First-principles data

With scalar-relativistic r2SCAN, we obtain for the Ar + Br system (two neutral atoms in free space) (lowest state found, positive when the dipole vector (− to +) points toward Br) a μ at 1.8 Å separation of -2.27 D, a μ at 2 Å separation of -2.17 D, a μ at 2.2 Å separation of -1.89 D, a μ at 2.4 Å separation of -1.55 D, a μ at 2.6 Å separation of -1.19 D and a μ at 2.8 Å separation of -0.87 D.
Calculations on an O atom (bonded to 1 In and 2 Ga; 2.96 Å from the defect) at interstitial H (charge -1; as H on metal; nearest metals Ga at 1.7 Å, In at 2.0 Å, Ga at 2.7 Å, In at 3.3 Å and In at 3.3 Å) in amorphous In-Ga oxide (In:Ga = 1:1) with r2SCAN (remark: not checked against measurements; a learned potential made the glass; usually not the lowest form at this charge; without the cell's charged background, about 0.2 eV higher per unit of positive charge; with the core hole its sign may differ) yield an initial-state O 1s core-level shift (CLS) from the mean O binding energy in the defect-free film of -0.08 eV and an O 1s binding energy shift in the initial-state approximation, relative to the same atom without the defect of -0.04 eV.